Task: estimate the transition-state theory on r²SCAN+rVV10 result for the reaction O-[C5H13O2Si]* + MoO2Cl2 → O-MoO2Cl* + [C5H13O2Si]Cl* at a full inhibitor layer of trimethoxy(propyl)silane (bound by Si(nPr)(OMe)3 + H* → SiC5H13O2* + CH4O; 2.3 per nm²), less one molecule per cell, on hydroxylated monoclinic ZrO<sub>2</sub>(-111) with 4.5 bridging OH nm⁻² (1.33 nm² cell, gas at 10 Pa) (remark: not checked against measurements; the product can fall back, so it assumes a further step that takes 1 s; with estimated vibrations).
Answer: common logarithm of the net per-site reaction rate in s⁻¹ at 250 °C, competition from other reactions ignored -10.4, common logarithm of the net per-site reaction rate in s⁻¹ at 400 °C, competition from other reactions ignored -8.1 and common logarithm of the net per-site reaction rate in s⁻¹ at 550 °C, competition from other reactions ignored -6.8